Computed values

- Si5CGe4 (R3m): GGA-PBEsol density of electronic states g(E) within roughly 0.2 eV on either side of the Fermi level 0.091 states/eV per atom
- RbLaS2 (R-3m), P substituting for S, 1 in 14: r²SCAN total spin moment per cell 1 μ_B
- rock-salt YP: GGA-PBE density of electronic states g(E) within roughly 0.4 eV on either side of the Fermi level 0.106 states/eV per atom
- ordered W0.25Mo0.75S2 (Cm): PBE+D3(BJ) ΔHf -1.0 eV per atom
- K5Ca2P3 (I4/mmm): PBEsol+D3(BJ) (remark: doubtful: it includes the strain energy of another functional's geometry) ΔHf -0.6 eV per atom
- ordered Ge0.5Si0.5O2 (I41md), neutral point defect Si_Ge, supercell size: 48 atoms, reference: pure elements: PET-OMat-S+D3(BJ) (machine-learned potential) formation energy E_f -3.0 eV
- Sc3CoC4 (Immm), (100) face, film thickness 5.1 Å: LDA specific surface energy 2.7 J m-2
- MgSiO3, film, in (001) orientation,, ~7 Å thick: HSE06@PBE electron affinity 3.0 eV
- CrFeB4 (P-6m2), point defect Co_Fe, substitution level 1/4: GGA-PBEsol lattice parameter along the a axis 2.781 Å, lattice constant c 6.902 Å, avg. dopant–NN distance (8 neighbors) 2.086 Å, atomic volume change ΔΩ/Ω0 0.226 %
- Al6As5P (P31m), (10-10) face, film thickness 12.0 Å: SCAN valence band maximum below the vacuum level 5.7 eV
- Bi2ScAlO6 (R3): LDA cell volume per atom 12 Å³ per atom
- InGaZnO4 (R3m), neutral O vacancy (next to 1 Ga and 3 Zn), 28-atom cell, from the pure elements: GGA-PBE (remark: doubtful: it includes the strain energy of another functional's geometry) formation energy E_f 4.2 eV
- NiAg (P-6m2), (11-20) face, film thickness 6.7 Å: GGA-PBEsol (remark: doubtful) density of electronic states g(E) within roughly 0.2 eV on either side of the Fermi level 1.214 states/eV per atom, largest local spin magnetic moment μ_spin 0.583 μ_B
- rock-salt InN (Fm-3m), neutral N interstitial, 32-atom cell: GGA-PBEsol maximum host-atom displacement 0.639 Å
- YAgTe2 (P-421m), (100) surface, 13.8 Å film: HSE06@PBE electron affinity 4.1 eV
- Sn2Ge2S3Te (Pm): rev-vdW-DF2 electron effective mass 0.38 mₑ
- monoclinic wolframite ScNbO4: GGA-PBEsol cell volume per atom 12 Å³ per atom
- Li (Im-3m), (110) face, film thickness 12.1 Å: GGA-PBE average nearest-neighbor distance ⟨dNN⟩ 2.910 Å, film thickness measured between the outermost atomic centers 9.482 Å, shortest interatomic distance d_min 2.898 Å
- rock-salt BaO: rigid-ion Morse (force field) cell volume per atom 21 Å³ per atom
- ZrSnTe4 (C2/m): rVV10 density of electronic states g(E) within roughly 0.4 eV on either side of the Fermi level 0.500 states/eV per atom
- ordered Mg0.5Zn0.5O (Cmmm), (010) face, film thickness 11.8 Å: GGA-PBEsol (remark: doubtful: it includes the strain energy of another functional's geometry) specific surface energy 3.3 J m-2
- ordered ZnSe0.5Te0.5 (R3m), (11-20) face, film thickness 6.2 Å: HSE06 calculated lowest direct bandgap 2.721 eV; vs experiment: bulk ZnSe0.5Te0.5 (alloy, F-43m): band gap 2.12 eV
- InAs, (110) film, about 9 Å thick, with P for the outermost As: GGA-PBEsol electron affinity 4.2 eV
- Sb2SSeTe (R3m): PBE+D3(BJ) minimum optical phonon frequency ω_min at the Γ point (imaginary modes negative) 49.85 cm-1